| compound | symmetry | case | theory | remark | result |
|---|---|---|---|---|---|
| reduced-density amorphous InGaZnO4 (ρ = 5.53 g cm⁻³) | - | O atom (bonded to 1 In, 1 Ga and 2 Zn; 3.26 Å from the defect) at an O vacancy (charge 0; the missing O was bonded to 2 In, 1 Ga and 1 Zn; nearest metals Zn at 1.5 Å, Ga at 1.6 Å, In at 2.3 Å, In at 2.6 Å and Zn at 3.8 Å) | r2SCAN meta-GGA | not checked against measurements; a learned potential made the glass; with the core hole its sign may differ | ΔEB(O 1s, initial state) with respect to the pristine-film O average 0.13 eV; change in the atom's initial-state O 1s binding energy on introducing the defect 0.08 eV |
| ZnMe2 adsorbed on bare β-Ga2O3(010) | - | coverage 0.73 per nm², reacted: split into ZnCH3 (on O) and CH3 (on Ga), 1 Zn-C bond opened | HSE06-D3//r2SCAN+rVV10 | not checked against measurements; the surface is metastable, as it has a lower form; other products may be lower | E_ads for reactive adsorption from the gas phase (negative if exothermic) -3.07 eV |
| gas-phase reaction Mo(OiPr)6 + H2O → Mo(OH)(OiPr)5 + iPrOH | - | - | ωB97M-V//PBE0-D3(BJ) | not checked against measurements; the barrier from the reactants' complex may be much higher | one-step barrier height in enthalpy at 298 K with respect to the free reactants 64.4 kJ/mol; GTS − ΣG(separated reactants) at 298 K and 1 bar, one step 121 kJ/mol; GTS − ΣG(separated reactants) at 500 K and 1 bar, one step 158 kJ/mol; GTS − ΣG(separated reactants) at 700 K and 1 bar, one step 195 kJ/mol |
| splitting of SiCl2N(CH3)2* into N(CH3)2* + SiCl2* on the mixed nickel/silicon-terminated NiSi(111) surface | - | - | rev-vdW-DF2 | not checked against measurements | reaction energy relative to isolated adsorbed species, without coadsorbate interactions 0.08 eV |
| V2N | P-31m | W migration by the vacancy mechanism, on V's site, paired with a vacancy of V | r2SCAN meta-GGA | not checked against measurements; a lower path may be missing; activation energies built on it missed their lab check | Em (3D) 3.44 eV; highest saddle-point energy for solute jumps, relative to the most stable solute–vacancy pair 3.01 eV |
| Ta(NH)I4 adsorbed on N-terminated ε-TaN(10-11) | - | - | optB88-vdW//rev-vdW-DF2 | the same calculation in rev-vdW-DF2 missed its lab check | formation energy taking Ta(s), HI(g), NH3(g) and H2(g) as the reference states -9.42 eV |
| adsorbate-free (10-10) surface of wurtzite-type ZnO | - | reaction Hf(NEtMe)4 → Hf(NEtMe)3* + NEtMe* (dissociative adsorption), 1.34 nm² supercell | HSE06-D3(BJ)//r2SCAN+rVV10 | not checked against measurements; charge probably enters the slab's conduction band, so it's sensitive to the k-mesh and method; other bonds change too | reaction energy from separated reactants to product -3.45 eV |
| a-HfO2 (6.7 OH/nm²) | - | reaction C6H13S* + H2O → HexSH + OH* at a full inhibitor layer of hexanethiol (bound by HexSH + OH* → C6H13S* + H2O; 4.2 per nm²), in-plane cell area 1.19 nm², pressure of the gas 10 Pa | transition-state theory on rev-vdW-DF2//r2SCAN+rVV10 | r2SCAN+rVV10 missed its lab check on layers' densities and losses; one patch of a glass that a learned potential made | Arrhenius activation energy Ea with the adsorbed state as initial state, T = 250 °C 0.84 eV; base-10 logarithm of the unimolecular rate constant from the adsorbed state in s⁻¹ at 250 °C 4.9; log10 of the fraction of impinging molecules that react at 250 °C -6.7 |